amorphous InGaZnO4, O atom (neighbours Ga at 1.84 Å (which has 3 O), Zn at 1.95 Å (5 O), Zn at 1.98 Å (5 O); 2.53 Å from the defect) at an O vacancy (charge 0; the missing O was bonded to 1 In, 1 Ga and 2 Zn; nearest metals Ga at 1.5 Å, Zn at 1.7 Å, In at 2.3 Å, Zn at 2.6 Å and Zn at 3.3 Å) by r2SCAN meta-GGA (remark: not checked against measurements; a learned potential made the glass; with the core hole its sign may differ) => initial-state O 1s core-level binding energy shift relative to the O average in the defect-free film -0.72 eV, initial-state chemical shift of the O 1s XPS binding energy from the same atom's defect-free value -0.23 eV